Computed values

β-iron monoboride in Pnma, (211) face / DFT (r2SCAN) / work function Φ: 4.80 eV [lab value: FeB (Pnma): work function = 3.6 eV]
LaYIn6 in P4/mmm, (112) surface / DFT (r2SCAN) / work function Φ: 3.79 eV
PbTi3N in Cmcm, (011) face / DFT (r2SCAN) / work function Φ: 3.73 eV
HfGeTe in P4/nmm, (001) face / r2SCAN+rVV10 / work function Φ: 4.83 eV
Al5CoFe4 in P4/mmm, (110) face / DFT (r2SCAN) / work function Φ: 4.59 eV
CdZr2 in I4/mmm, (110) face / DFT (r2SCAN) / work function Φ: 3.61 eV
tetragonal diplatinum silicide, (112) face / DFT-PBEsol / work function Φ: 5.27 eV [lab value: Pt2Si (I4/mmm): work function = 5.6 eV (approximate mid-value of reported values)]
SnAu2Na2 in C2/c, (110) face / DFT (r2SCAN) / work function Φ: 2.84 eV
ScPd in Pm-3m, (111) surface / DFT (r2SCAN) / work function Φ: 3.42 eV
Ni4NaH8 in C2/m, (11-2) face, ISPIN = 1 / DFT (r2SCAN) / work function Φ: 4.45 eV
Pd2Sr3 in I4/mmm, (107) face / r2SCAN+rVV10 / work function Φ: 2.53 eV
Y3Zr2N4 in P-3m1, (0001) surface / DFT-PBEsol / work function Φ: 4.05 eV